monoclinic Y3Te2S2 (space group C2/m) / r²SCAN / volume 28.1 Å³/atom
matlockite-type BaClF (space group P4/nmm) / rev-vdW-DF2 / theoretical band gap 5.31 eV